First-principles data

r²SCAN predicts that In1 Rb1 S2 (R-3m, No. 166) has a lowest q = 0 optical phonon frequency ν_opt (minus sign if imaginary) of 71.21 cm^-1. GGA-PBEsol predicts that Ge1 Pt1 Ti1 (P2_1/m, No. 11) has a lowest q = 0 optical phonon frequency ν_opt (minus sign if imaginary) of 89.37 cm^-1. PET-OMat-S (machine-learned potential) gives Fe1 Ga1 Mn2 (F-43m, No. 216) a lowest q = 0 optical phonon frequency ν_opt (minus sign if imaginary) of 198.8 cm^-1. MACE-MPA-0 (machine-learned potential) predicts that LaAu2Cd2 (I4/mmm) has a lowest q = 0 optical phonon frequency ν_opt (minus sign if imaginary) of 43.03 cm^-1. PET-OMat-S (machine-learned potential) gives ordered CsMg0.5Zn0.5P (P-4m2, No. 115) a lowest q = 0 optical phonon frequency ν_opt (minus sign if imaginary) of 53.71 cm^-1. GGA-PBEsol gives ordered Mg0.25Cd0.25Zn0.25Hg0.25Te (Pmm2, No. 25) a lowest q = 0 optical phonon frequency ν_opt (minus sign if imaginary) of 23.93 cm^-1. GGA-PBEsol gives Ag2 Li1 Se4 Ta1 (P-42m, No. 111) a lowest q = 0 optical phonon frequency ν_opt (minus sign if imaginary) of 40.95 cm^-1, an ε_∞ (isotropic average) of 4.848 and an isotropically averaged refractive index n(λ → ∞) of 2.202. rVV10 gives C4H12F4O2S2Sn2 (P-1) (at 3 GPa) a lowest q = 0 optical phonon frequency ν_opt (minus sign if imaginary) of 64.50 cm^-1. GGA-PBEsol predicts that Hf3 Rh4 V1 (I4/mmm, No. 139) has a lowest q = 0 optical phonon frequency ν_opt (minus sign if imaginary) of -63.65 cm^-1. PET-OMat-S (machine-learned potential) gives Ag1 Sb4 Sn5 (I4/mmm, No. 139) a lowest q = 0 optical phonon frequency ν_opt (minus sign if imaginary) of 13.25 cm^-1. HISS predicts that At2 Cd1 (I-42d, No. 122) has a lowest q = 0 optical phonon frequency ν_opt (minus sign if imaginary) of 22.41 cm^-1. GGA-PBEsol gives Ir1 Nb1 O6 Pb2 (Fm-3m, No. 225) a lowest q = 0 optical phonon frequency ν_opt (minus sign if imaginary) of -134.7 cm^-1 and an optical birefringence (extraordinary minus ordinary) of 0.000. HSE gives La4 P1 Te3 (Cmmm, No. 65) a lowest q = 0 optical phonon frequency ν_opt (minus sign if imaginary) of 59.73 cm^-1. rVV10 gives C13H9NSe (P2_12_12_1, No. 19) (at 4 GPa) a lowest q = 0 optical phonon frequency ν_opt (minus sign if imaginary) of 33.91 cm^-1. GGA-PBEsol predicts that LaZnGa2Al4 (P4/mmm) has a lowest q = 0 optical phonon frequency ν_opt (minus sign if imaginary) of 67.66 cm^-1. GGA-PBEsol gives Ag1 Br2 Cl2 Li1 Rb2 (Pmm2, No. 25) a lowest q = 0 optical phonon frequency ν_opt (minus sign if imaginary) of 31.48 cm^-1, a strong-absorption onset (α = 10 μm⁻¹) of 4.197 eV, a reflectance R at λ = 589 nm of 9.603 %, a RI at 589 nm of 1.898, a 589 nm extinction coefficient of 0.000 and a RI at 193 nm of 2.334. GGA-PBEsol gives Hf1 Ta1 W2 (Fm-3m, No. 225) a lowest q = 0 optical phonon frequency ν_opt (minus sign if imaginary) of 138.1 cm^-1. PET-OMat-S+D3(BJ) (machine-learned potential) predicts that Cd5 S5 Se1 Sn1 (Cm, No. 8) has a lowest q = 0 optical phonon frequency ν_opt (minus sign if imaginary) of 32.24 cm^-1. PET-OMAD-S+D3(BJ) (machine-learned potential) gives SiHBr3 (P63) (at 2 GPa) a lowest q = 0 optical phonon frequency ν_opt (minus sign if imaginary) of 49.98 cm^-1. GGA-PBEsol gives Cs2PdO2 (Immm) a lowest q = 0 optical phonon frequency ν_opt (minus sign if imaginary) of 52.04 cm^-1. PET-OMat-S (machine-learned potential) predicts that As1 Pt1 Tb1 (F-43m, No. 216) has a lowest q = 0 optical phonon frequency ν_opt (minus sign if imaginary) of 113.9 cm^-1. PET-MAD-S 1.6 (machine-learned potential) gives B3 In3 P1 Sb5 (Pmm2, No. 25) a lowest q = 0 optical phonon frequency ν_opt (minus sign if imaginary) of -214.9 cm^-1. MACE-MPA-0 (machine-learned potential) predicts that Y1 Zr7 (Immm, No. 71) has a lowest q = 0 optical phonon frequency ν_opt (minus sign if imaginary) of 50.35 cm^-1. r²SCAN predicts that ordered NiSi0.5Ge0.5 (Fm-3m, No. 225) (at 12 GPa) has a lowest q = 0 optical phonon frequency ν_opt (minus sign if imaginary) of 156.5 cm^-1.